First-principles data

When InGa2AlO6 [R-3] (at 10 GPa) is calculated with DFT-r2SCAN, the a-axis lattice constant is 5.099 Å, the cell parameter along the c axis is 13.31 Å, the density is 6.269 g/cm3, the average nearest-neighbor distance ⟨dNN⟩ is 1.899 Å, the minimum distance from O to its nearest neighbors is 1.872 Å and the largest O–ligand distance in the first coordination shell is 2.170 Å. We ran DFT-r2SCAN on rhombohedral NiMoO3 [R-3] (biaxially strained by -1% in the (0001) plane) and found that its a-axis lattice constant is 4.816 Å, its cell parameter along the c axis is 15.01 Å, its density is 6.694 g/cm3, its average nearest-neighbor distance ⟨dNN⟩ is 1.957 Å, its minimum distance from Ni to its nearest neighbors is 1.948 Å and its largest Ni–ligand distance in the first coordination shell is 2.105 Å. We ran DFT-PBEsol on AgAuSn [I4mm] and found that its a-axis lattice constant is 3.674 Å, its cell parameter along the c axis is 8.566 Å, its density is 12.17 g/cm3 and its average nearest-neighbor distance ⟨dNN⟩ is 2.825 Å. When Sc2InN3 [Immm] (-0.8% biaxial strain in the (010) plane) is calculated with DFT-r2SCAN, the a-axis lattice constant is 3.212 Å, the b lattice parameter is 4.596 Å, the cell parameter along the c axis is 9.566 Å, the density is 5.803 g/cm3, the average nearest-neighbor distance ⟨dNN⟩ is 2.234 Å and the minimum distance from N to its nearest neighbors is 2.210 Å. When Au5Sn [P-1] is calculated with DFT-PBEsol (remark: doubtful: the k-mesh, or the interpolation on it, may be too coarse), the a-axis lattice constant is 4.023 Å, the b lattice parameter is 5.141 Å and the cell parameter along the c axis is 5.967 Å. We ran DFT-HSE06 on monoclinic Ba3MoO6 [C2/m] and found that its a-axis lattice constant is 10.48 Å, its b lattice parameter is 6.089 Å, its cell parameter along the c axis is 6.280 Å, its density is 5.992 g/cm3, its average nearest-neighbor distance ⟨dNN⟩ is 2.135 Å and its conventional unit cell angle β is 123.3 deg. When Mn4N (Pm-3m) is measured, a = 3.871 Å (perovskite, 293 K) and the density is 6.789 g/cm³ (X-ray density). When antiperovskite tetramanganese nitride [Pm-3m] is calculated with DFT-r2SCAN, the a-axis lattice constant is 3.985 Å, the density is 6.136 g/cm3, the average nearest-neighbor distance ⟨dNN⟩ is 2.157 Å and the average nearest-neighbor distance around Mn (CN = 2) is 2.199 Å. When cubic TaMnCoAl [F-43m] is calculated with DFT-r2SCAN, the a-axis lattice constant is 5.900 Å, the density is 10.41 g/cm3, the average nearest-neighbor distance ⟨dNN⟩ is 2.555 Å, the minimum distance from Co to its nearest neighbors is 2.555 Å and the largest Co–ligand distance in the first coordination shell is 2.555 Å. When CrP (Pnma) is measured, the density is 5.5 g/cm³ (single crystal, 300 K, electrolytic crystals, specific gravity). We ran DFT-r2SCAN on CrP [Cmcm] and found that its a-axis lattice constant is 3.002 Å, its b lattice parameter is 7.942 Å, its cell parameter along the c axis is 3.906 Å, its density is 5.918 g/cm3 and its average nearest-neighbor distance ⟨dNN⟩ is 2.240 Å. We ran DFT-r2SCAN on orthorhombic CsAlSeS [Ama2] (uniaxial strain ∥ [001]: +1%) and found that its a-axis lattice constant is 5.944 Å, its b lattice parameter is 12.74 Å, its cell parameter along the c axis is 7.750 Å, its density is 3.065 g/cm3, its average nearest-neighbor distance ⟨dNN⟩ is 2.632 Å and its minimum distance from Cs to its nearest neighbors is 3.623 Å. When Sn4PbGeSi2 [Cm] (-1.5% biaxial strain in the (001) plane) is calculated with DFT-r2SCAN, the a-axis lattice constant is 14.34 Å, the b lattice parameter is 4.292 Å, the cell parameter along the c axis is 7.749 Å, the density is 5.724 g/cm3, the average nearest-neighbor distance ⟨dNN⟩ is 2.583 Å and the minimum distance from Si to its nearest neighbors is 2.399 Å. We ran DFT-r2SCAN on monoclinic MgZn2Se2Te [Cm] and found that its a-axis lattice constant is 13.83 Å, its b lattice parameter is 4.188 Å, its cell parameter along the c axis is 5.924 Å, its density is 4.710 g/cm3, its average nearest-neighbor distance ⟨dNN⟩ is 2.507 Å and its conventional unit cell angle β is 115.1 deg.